Calculated properties

r2SCAN on HSE06 geometries run on wurtzite GaN (space group P6₃mc, No. 186), complex of a Fe-for-Ga substitution and a Si-for-Ga substitution, charge +1, spin 5/2, about C1 symmetry, nucleus: Fe with 4 N at 1.95 to 2.03 Å, part of the defect and with the most spin (remark: transition-metal guests' couplings missed their lab check; the orbital term is left out, and may be large) finished: ⁵⁷Fe isotropic HFC constant = -10.6 MHz, anisotropic ⁵⁷Fe hyperfine coupling constant b (A∥ = a + 2b) = -0.12 MHz